[GGA-PBE] C16 Zr2Ni (I4/mcm), +0.8% biaxial strain in the (001) plane: cell length a = 6.554 Å, cell length c = 5.193 Å, crystal density = 7.180 g/cm3, ⟨d_NN⟩ = 2.716 Å, shortest Ni–neighbor distance in the first coordination shell = 2.597 Å, maximum distance from Ni to its first-shell neighbors = 2.776 Å; vs experimental value: unstrained Zr2Ni (I4/mcm): density = 7.234 g/cm³ (single crystal, 293 K); unstrained Zr2Ni (CuAl2 type, I4/mcm): a = 6.47, c = 5.24 Å (X-ray diffraction)